First-principles data

titanium iron germanide (Ti<sub>2</sub>Fe<sub>3</sub>Ge) in P6<sub>3</sub>/mmc was studied in DFT (r2SCAN), where its ΔE<sub>f</sub> equals -0.38 eV/atom.